* CoCrS2Br2, sheet: PBEsol cell length a 3.409 Å, b lattice parameter 9.009 Å, ⟨dNN⟩ 2.312 Å, geometric thickness (center to center of the outermost atoms) 5.747 Å, shortest S nearest-neighbour distance 2.206 Å, largest S–ligand distance in the first coordination shell 2.393 Å
* CuGaSeTe (space group R3m): r²SCAN cell length a 4.162 Å, c-axis lattice parameter 20.01 Å, density ρ 5.641 g/cc, ⟨dNN⟩ 2.490 Å
* Co5RuMoW (space group C2, #5), -2.4% [010] uniaxial strain: r²SCAN cell length a 9.732 Å, b lattice parameter 8.690 Å, c-axis lattice parameter 6.617 Å, density ρ 12.10 g/cc, ⟨dNN⟩ 2.463 Å, shortest Ru nearest-neighbour distance 2.452 Å
* W4Te7S (space group Pm): r²SCAN+D3(BJ) cell length a 6.165 Å, b lattice parameter 3.454 Å, c-axis lattice parameter 14.17 Å, density ρ 9.142 g/cc, ⟨dNN⟩ 2.688 Å, ∠(a, c) of the conventional cell 91.22 °